Computed values

crystal & space group & functional & result \\
\hline
CsGeS3 & No. 2 & DFT-PBEsol & density 3.499 g/cm³; mean distance to the nearest neighbour 2.451 Å; lattice constant a 6.425 Å; lattice constant b 7.130 Å; lattice constant c 7.579 Å; mean distance from the Ge site to its 5 nearest neighbours 2.337 Å \\
Zn6SSeTe4 & No. 8 & DFT-PBEsol & mean electron effective mass 0.19 m_e \\